First-principles data

rev-vdW-DF2 gives the band of the O-H stretch of weakly hydrogen-bonded OH bonded to Si (one mode per cell) at the reacting site after the step Si-O-H* + HfCl4 → Si-O-HfCl3* + HCl (earlier: SiCl4 binds at O-H and loses Cl as HCl, then H2O replaces the grafted group's Cl with OH, releasing HCl (three times)) on α-cristobalite SiO₂(101) with a single-silanol density of 4.9 nm⁻² (1.6 nm² surface cell) (remark: such values missed their lab check in r2SCAN+rVV10; the product may have lower forms) a ν̃_harm of 3455 cm-1.
r2SCAN+rVV10 gives a gain peak (mostly the bend of NH bonded to two Si; the lower in wavenumber of 2 such) in the infrared difference spectrum (after less before, reacting groups only, field normal to the surface, 20 cm-1 line width) of the step Ru(chd)(CO)3 → Ru(chd)(CO)2* + CO (chd = 1,3-cyclohexadiene) on β-Si₃N₄(0001) with surface densities of 6.0 nm⁻² for NH₂ and 6.0 nm⁻² for NH (1.5 nm² surface cell) (remark: such values missed their lab check in r2SCAN+rVV10; the product may have lower forms) a ν̃_harm of 1153 cm-1.
PBEsol predicts that the band of the umbrella of GeH3 bonded to Si (2 modes per cell) at the reacting site after the step Ge2H6(g) → GeH3* + GeH3* (at an adatom and the nearest rest atom (bare Si and bare Si)) on 2×2 adatom structure of clean Si(111) (1.5 nm² surface cell) (remark: the product may have lower forms) has an intensity-weighted band centre (harmonic) of 736 cm-1.